Computed values

the second transition state in the aqueous cleavage of the Si-B bond of SiH2(OH)-BH3⁻ (a cluster model of boron-doped silicon) by OH⁻ with N(CH3)4⁺ (3 further explicit waters, etchant at 1 mol/L, its parts already together, direct path with no adduct; at this point: Si-O forms, Si-B breaks and 2 H transfers) was studied in B3LYP-D4/C-PCM, where its Si-B distance (bond to the leaving group) equals 2.667 Å, its magnitude of the imaginary frequency equals 86 cm-1, its Si-O distance (forming bond) equals 2.524 Å and its angle between the forming bond and the bond to the leaving group equals 152 degrees.